First-principles data

Crystal; Symmetry; Case; Theory; Remark; Result
orthorhombic Bi2MoO6; -; temperature: 900, bands: hse06, carriers: electrons, doping: 19; r2SCAN's bands fitted to HSE06's (with spin-orbit coupling); -; band gap of the bands used, in HSE06 with spin-orbit coupling 3.20 eV
SrBrF3(10-11) slab; P-6m2, no. 187; -; r2SCAN; perhaps lowered by a distortion; surface energy 0.3 J/m²